## Ni2ZrHf2Si3 in C2/m, Ga on the Si site (next to 1 Hf, 3 Ni, 1 Si and 4 Zr), dopant: Ga, 8.33%
r2SCAN+rVV10 results
density of states within about 0.4 eV of the Fermi level: 0.516 states/eV per atom

## Ni12Mn3Ta in P4/mmm
OFR2 results
density of states within about 0.4 eV of the Fermi level: 0.778 states/eV per atom
spin polarisation near the Fermi level: 7.92 %
largest spin moment on one atom: 3.466 μB

## WSc6Si7 in C2/c, two widely spaced dopants
DFT-HSE06 results
remark: doubtful: the average over energy may be far from the value at the Fermi level itself, and can even change the other way
density of states within about 0.4 eV of the Fermi level: 0.375 states/eV per atom

## V2O5 in P21/c, two-dimensional (2D) nanosheet, number of layers: 1
DFT (LDA) results
electron affinity: 6.74 eV
observed: V2O5 (Pmmn): electron affinity 6.46 eV

## NbSi4C5 in P3m1
MS1 results
density of states within about 0.4 eV of the Fermi level: 0.216 states/eV per atom

## BiCuBa2O6 in I4/mmm, neutral O vacancy (site 1 of 2), pure-element reservoirs, 40-atom supercell
DFT-PBEsol results
defect formation energy: 0.49 eV

## Pt3Co in Pm-3m, Ta on the Co site, 1 out of 8
DFT-r2SCAN results
remark: doubtful
substitution energy: -2.65 eV

## WV2 in P-3m1
SevenNet-l3i5 (machine-learned potential) results
energy of formation: -0.09 eV per atom